First-principles data

With r2SCAN+rVV10, we obtain for H adsorbed on clean cubic TaN(100), coverage 7.8 nm⁻² (in-plane supercell area: 0.77 nm2) (remark: a rebuilt layer, which a real surface needn't reach; from a provisional projection; r2SCAN+rVV10's magnetism here may be an artefact; the starting surface has a lower form) a mean pre-modification ICOHP of the unbroken back bonds to Ta for a lifted surface N atom that binds 2 added H of -3.30 eV and a mean post-modification ICOHP of the unbroken back bonds to tantalum for a lifted surface nitrogen atom bonded to 2 of the added hydrogen atoms of -4.18 eV.